Ba4Ta2O9 [P-3c1]
functional: DFT (r2SCAN)
crystal density: 6.75 g/cc
formation energy ΔEcp relative to the most competing phases: 84 meV/atom
atomisation energy per atom: 6.43 eV/atom

Ag2ZnIn2S5 [Cm]
functional: DFT (r2SCAN)
E_f: -0.64 eV/atom

tetragonal Nb₆MoRu [No. 139], (213) surface
functional: r²SCAN+rVV10
surface energy σ: 3.14 J/m²

Er3CSe2 [P-3m1]
functional: DFT (r2SCAN)
r2SCAN resistivity of a square wire of width 8 nm at 300 K: 52.8 uOhm cm

melilite-type La₂Be₂GeO₇
functional: Boltzmann equation in r²SCAN
Wigner coherence term as a fraction of the total lattice thermal conductivity at 300 K (r2SCAN, Boltzmann transport): 5.87 %
lattice thermal conductivity anisotropy κ_max/κ_min at 300 K (r2SCAN): 1.05
lattice thermal conductivity along the least conductive direction at 300 K (r2SCAN): 6.72 W/(m K)
r2SCAN average phonon linewidth-to-frequency ratio at 300 K: 2.0 %
lattice thermal conductivity (κxx + κyy + κzz)/3 at 300 K (r2SCAN, BTE): 6.83 W/(m K)

cubic Mn₃Cu₁₃ [No. 229], (111) surface
functional: DFT (r2SCAN)
surface energy σ: 1.47 J/m²

tetragonal TcIr₄ [No. 87]
functional: revTPSS
E_f: -0.11 eV/atom

Bi6TeO12 [R-3], element: O, site: O2
functional: the Bethe-Salpeter equation for an X-ray absorption spectrum (on r²SCAN's bands)
remark: at one of O's 2 sites
BSE absorption cross-section at the first O K-edge peak: 2.49 Mb

rhombohedral NaScTe₂ [No. 166]
functional: a thermal average over PBEsol's bands (fitted to HSE06's, with spin-orbit coupling)
HSE06 hole conductivity mass m*_cond: 0.301 m₀

orthorhombic Y₃NiSn₂ [No. 62]
functional: r²SCAN+rVV10
remark: the magnetic order is undecided
maximum on-site magnetic moment: 0.09 Bohr magnetons
spontaneous magnetization: 0.06 T
Fermi-level spin polarization magnitude: 4 %

6H-carborundum [No. 186]
functional: Boltzmann equation in r²SCAN
Wigner coherence term as a fraction of the total lattice thermal conductivity at 300 K (r2SCAN, Boltzmann transport): 0.20 %
max/min LTC anisotropy at 300 K (DFT-r2SCAN + BTE): 1.57
κ_lat along the lowest-conductivity axis (T = 300 K, BTE, r²SCAN): 267.52 W/(m K)
mean fractional phonon linewidth at T = 300 K from r²SCAN Boltzmann transport calculations: 0.13 %
r2SCAN direction-averaged lattice thermal conductivity κL at 300 K: 369.8 W/(m K)
observed: thermal conductivity = 4.9 W/(cm K) (6H, 298 K)

Li3YMg4 [P4/mmm], (104) surface
functional: DFT (r2SCAN)
work function: 3.57 eV

triclinic Hf₄ZrC₄ [No. 2], (221̄) surface
functional: DFT (r2SCAN)
work function: 3.42 eV

orthorhombic MgV₄O₁₀ [No. 38], temperature: 300
functional: Boltzmann equation in r²SCAN+U
remark: without scattering by spins
average κ_lat (r2SCAN+U, 300 K): 2.90 W/(m K)
κ_lat anisotropy ratio (max/min) at 300 K from BTE calculations using r2SCAN with a Hubbard U correction: 2.18

tetragonal SrAg₂Si₂ [No. 139]
functional: r²SCAN, with independent particles
Im(ñ) of the film at 248 nm: 2.22
n_film(248 nm): 1.57

WC-type niobium(III) nitride [No. 187]
functional: DFT (r2SCAN)
E_f: -1.34 eV/atom
observed: NbN (phase not stated): formation enthalpy = -56.2 kcal/mol, or -1.22 eV/atom (298 K)

Nb3MoSe8 [Pm]
functional: optB86b-vdW
magnetic moment: 0.00 μB/atom

orthorhombic Ba₄P₂O [No. 64], (111) surface
functional: DFT (r2SCAN)
surface energy σ: 0.51 J/m²

Fe2Ni5 [C2/c], (31-2) surface
functional: DFT (r2SCAN)
work function: 4.68 eV

hexagonal Zr₅Sn₃N [No. 193]
functional: DFT (r2SCAN)
calculated VBM–CBM gap: 0.00 eV

rhombohedral Ti₅In₂C₃ [No. 166]
functional: DFT (r2SCAN)
r2SCAN-calculated λ × mean-squared phonon energy: 285 meV²
logarithmic average phonon frequency ω_log: 32.9 meV

monoclinic Er₂O₂Te [No. 15]
functional: DFT (r2SCAN)
remark: 4f moments left out
magnetic moment: 0.00 μB/atom

monoclinic CsCd₂Br₅ [No. 11]
functional: r²SCAN+rVV10
calculated smallest direct gap: 2.79 eV

tetragonal MgZnPtO₄ [No. 91], temperature: 300, grain: 20
functional: Boltzmann equation in r²SCAN
lattice thermal conductivity (κxx + κyy + κzz)/3 at 300 K (r2SCAN, BTE): 31.10 W/(m K)
κ_lat along the lowest-conductivity axis (T = 300 K, BTE, r²SCAN): 29.82 W/(m K)
max/min LTC anisotropy at 300 K (DFT-r2SCAN + BTE): 1.13
mean fractional phonon linewidth at T = 300 K from r²SCAN Boltzmann transport calculations: 0.72 %
Wigner coherence term as a fraction of the total lattice thermal conductivity at 300 K (r2SCAN, Boltzmann transport): 0.97 %
isotropically averaged lattice contribution to the thermal conductivity for a crystallite size of 20 nm at 300 K (DFT, r2SCAN): 3.87 W/(m K)